- amorphous SiO2 surface with a free OH density of 1.4 nm⁻², one impact of a neutral 25 eV O atom, normal incidence, impact line 0.34 Å from an O atom 0.6 Å below the top and 1.46 Å from a Si atom 1.2 Å below the top, slab at 0 K, at peak force on the projectile: PBEsol on r2SCAN geometries (remark: not checked against measurements; one trajectory, not a mean; a learned potential made the glass) potential energy relative to the slab at rest and the projectile at infinity 9.70 eV
- clean m-HfO2(-111), one impact of a neutral 50 eV Kr atom, normal incidence, impact line 0.80 Å from an O atom 1.2 Å below the top and 1.59 Å from a Hf atom 1.2 Å below the top, slab at 0 K, at peak force on the projectile: PBEsol on r2SCAN geometries (remark: not checked against measurements; one trajectory, not a mean) potential energy relative to the slab at rest and the projectile at infinity 18.29 eV
- initially clean Si(100)-p(2×2) buckled-dimer surface with F at a coverage of 13.5 × 10¹⁴ cm⁻², one impact of a neutral 15 eV Ar atom, θi = 0°, b = 0.72 Å from F at +1.0 Å and 1.81 Å from Si at −0.2 Å relative to the top, T_slab = 0 K, at max force on the projectile: PBEsol on r2SCAN geometries (remark: not checked against measurements; one trajectory, not a mean) potential energy relative to the slab at rest and the projectile at infinity 5.44 eV
- bare (0001) surface of β-Si3N4 in a reconstructed form, one impact of a neutral 25 eV O atom, incident along the normal, aimed at a point 0.1 Å from the highest Si atom, on a line that passes 0.10 Å from Si 0.6 Å below the top and 1.66 Å from N at the top, slab at 0 K, at the moment of the greatest force on the projectile: r²SCAN (remark: not checked against measurements; one trajectory, not a mean) potential energy relative to the slab at rest and the projectile at infinity 17.17 eV
- bare amorphous Al2O3, one impact of a neutral 50 eV Ar atom, normal incidence, impact line 0.79 Å from an O atom 0.6 Å below the top and 0.88 Å from an Al atom 1.2 Å below the top, slab at 0 K, at peak force on the projectile: r2SCAN+rVV10 on r2SCAN geometries (remark: not checked against measurements; one trajectory, not a mean; a learned potential made the glass) potential energy relative to the slab at rest and the projectile at infinity 21.25 eV